| crystal | space group | method | theoretical band gap [eV] |
|---|---|---|---|
| KCr(CO3)2 | R-3, #148 | r²SCAN+U | 3.26 |
| La4PtTeSe2 | P2/m | DFT-HSE06 | 0.00 |